Formula, Symmetry, Case, measured, Method, Result
h-BN, -, "+3% biaxial strain parallel to (0001), zero out-of-plane strain", "unstrained BN (h-BN, P63/mmc): band gap = 5.9 eV (approximate)", GLLB-SC, calculated band gap 6.03 eV
VCuCl₂F, "C2/m, monoclinic", pressurized to 4.5 GPa, -, BLYP, volume per atom 17.6 Å3/atom
ThB₁₂, "Fm3̄m, cubic", pressurized to 2.5 GPa, -, vdW-DF-cx, density of states within about 0.4 eV of the Fermi energy 0.129 states/eV per atom
TaMoS₄, "P6̄m2, hexagonal", pressurized to 0.5 GPa, -, PBE+D3(BJ), a 3.223 angstrom; cell length c 11.93 angstrom; D_calc 6.269 g/cm^3; mean nearest-neighbour distance 2.431 angstrom; mean Ta-site bond distance (CN = 6) 2.449 angstrom